Calculated properties

| crystal | system | method | remark | result |
|---|---|---|---|---|
| amorphous In-Ga oxide (In:Ga = 3:1) | O atom (bonded to 4 In; 2.88 Å from the defect) at interstitial H (charge -1; as a hydroxyl; nearest metals In at 2.6 Å, In at 2.6 Å, In at 2.7 Å, In at 2.7 Å and In at 3.1 Å) | r2SCAN meta-GGA | such values missed their lab check; a learned potential made the glass; metals trap two of the electrons, and in HSE06 such forms are almost never as stable as charge +1; includes a lasting rearrangement of the glass | ¹⁷O QCC (C_Q) 3.94 MHz; EFG tensor asymmetry 0.45 |
| a-InGaO (In:Ga = 1:5) | O atom (bonded to 3 Ga; 3.83 Å from the defect) at an O vacancy (charge +2; the missing O was bonded to 1 In and 2 Ga; nearest metals Ga at 1.9 Å, In at 2.2 Å, Ga at 2.3 Å, Ga at 3.2 Å and Ga at 3.3 Å) | HSE06 on r2SCAN geometries | such values missed their lab check; a learned potential made the glass | ¹⁷O QCC (C_Q) 6.87 MHz |
| a-GaZnO (Ga:Zn = 2:1) | O atom (bonded to 2 Ga and 1 Zn; 3.14 Å from the defect) at an O vacancy holding one H (charge -1; as H on metal; the missing O was bonded to 3 Ga; nearest metals Ga at 1.5 Å, Ga at 1.7 Å, Ga at 2.1 Å, Zn at 3.6 Å and Ga at 3.6 Å) | r2SCAN meta-GGA | such values missed their lab check; a learned potential made the glass; metals trap two of the electrons | ¹⁷O QCC (C_Q) 4.84 MHz; EFG tensor asymmetry 0.80 |
| amorphous mixed oxide of indium, gallium and zinc in the atomic proportions 2:1:1 | O atom (bonded to 2 In, 1 Ga and 1 Zn at 1.98 to 2.11 Å), non-defective cell, melt-quench realization 8 | r2SCAN with semicore states | such values missed their lab check; a learned potential made the glass | ¹⁷O QCC (C_Q) 1.82 MHz |